{"compound": "Si2CN4", "space_group": "Aea2", "system": "Mo on C's site", "method": "r²SCAN", "nearest-neighbour distance dNN of Mo (neighbour: N), charge -1 [Å]": 1.76, "Mo off-site displacement, q = -1 [Å]": 1.23, "nearest-neighbour distance dNN of Mo (neighbour: N), charge -2 [Å]": 1.76, "Mo off-site displacement, q = -2 [Å]": 1.31, "nearest-neighbour distance dNN of Mo (neighbour: N), charge -3 [Å]": 1.78, "Mo off-site displacement, q = -3 [Å]": 1.26}